| compound | theory | remark | Si-F distance in the transition state (breaking bond) [Å] | magnitude of the transition state's imaginary frequency (rigid slab) [cm-1] | net Bader charge on the adsorbate in the transition state [e] | zero-point correction to the forward barrier [eV] |
|---|---|---|---|---|---|---|
| splitting of surface-bound SiClF3 into surface-bound SiClF2 and one fluorine adatom on the silicon/titanium-terminated (131) face of C54 TiSi2 (a-axis shortest, c-axis longest) | rev-vdW-DF2 | DFT didn't follow the whole path | 1.65 | 146 | -0.23 | -0.03 |
| SiF3CH3* → SiF2CH3* + F* on the Si-terminated tetragonal MoSi2(112) surface | rev-vdW-DF2 | - | 1.82 | 153 | -0.42 | -0.04 |